DFT results

Crystal & Space group & Case & Method & Remark & Result & measured \\
\hline
MgZrRuRh & P4mm & Sn substituting for Mg, 1 in 8 & r2SCAN & - & ΔE$_{sub}$ -0.93 eV & - \\
LaScVAsO$_8$ & I$\bar{4}$m2 & - & HSE06+BSE & - & reflectivity at 589 nm 12.33 %; refractive index at a wavelength of 589 nm 2.082 & - \\
SnGe$_2$Si$_4$ & P1 & thallium-on-tin substitution (TlSn) (next to 1 Ge, 1 Si and 2 Sn), 1 out of 4 & PBEsol & - & density of states within about 0.4 eV of the Fermi energy 0.093 states/eV per atom & - \\
Ga$_5$AlP$_3$As$_3$ & P3m1 & zinc-on-gallium substitution (ZnGa) (site 1 of 5), 1 out of 15 & HSE06 & - & theoretical widest band gap in the vicinity of the Fermi level 1.444 eV; theoretical highest occupied to lowest unoccupied eigenvalue gap 0.000 eV & - \\
CoPt$_4$ & I4/m & (110) slab, thickness t = 12.9 Å & PET-OMat-S (machine-learned potential) & - & surface energy γ 2.50 J/m2 & - \\
perovskite YTiO3 & Pnma & - & PBE0-1/3 & doubtful & theoretical widest band gap in the vicinity of the Fermi level 4.114 eV & band gap = 1.0 eV (orthorhombic perovskite, Mott gap) \\
GaAlS2Se & Cm & (010) surface, 5.6 Å film & HISS & doubtful: the cells may differ in a second way, such as a distortion that only some of them made, so their differences needn't come from the stated change & IP 7.43 eV & - \\
NpCu$_2$Ge$_2$ & I4/mmm & silver-on-copper substitution (AgCu), 1 out of 10 & r2SCAN & doubtful: the cells may be in different spin or electronic states, so their differences needn't come from the stated change & density of states within about 0.4 eV of the Fermi energy 0.313 states/eV per atom; DOS spin polarization near E$_F$ 31.83 % & - \\
β-OsP4 & P-1 & (001) surface, 18.7 Å film & MACE-MPA-0 (machine-learned potential) & - & surface energy γ 1.53 J/m2 & - \\
CaZrP$_2$ & R3m & (11$\bar{2}$0) slab, thickness t = 9.4 Å & r2SCAN & - & E$_{vac}$ − E$_{CBM}$ 3.87 eV & - \\
Cu$_{12}$Ga$_3$Ge & Fmm2 & - & r2SCAN & - & atomic volume 12.2 Å^3/atom & - \\
AgGa$_2$AsSeS & C222$_1$ & - & PBEsol & - & bulk elastic modulus 65 GPa & - \\